DFT results

Within MS1, Sn3Si7 in I-4m2 is found to have a density of states within about 0.2 eV of the Fermi level of 0.093 states/eV per atom.
rhombohedral LaNiCuZn in R3m (in the unit cell of YNiCuZn) was studied in DFT (LDA), where its density of states within about 0.2 eV of the Fermi level equals 0.627 states/eV per atom and its mean Fermi velocity equals 4.234 10⁵ m/s.